First-principles data

According to LAK on r2SCAN geometries, a Zn atom (with a share of the trapped electrons; neighbours O at 1.85, 2.08 and 2.13 Å; nearest metal In at 2.53 Å; 4.87 Å from the defect) at interstitial H (charge -1; as a hydroxyl; nearest metals Zn at 2.1 Å, Ga at 2.3 Å, Ga at 2.5 Å, In at 2.9 Å and In at 3.2 Å) in amorphous phase of InGaZnO4 (270 K/ps quench) (remark: such values missed their lab check; a learned potential made the glass; metals trap two of the electrons, and in HSE06 such forms are almost never as stable as charge +1; includes a lasting rearrangement of the glass) has a ⁶⁷Zn C_Q of -29.3 MHz and an electric field gradient asymmetry parameter of 0.47.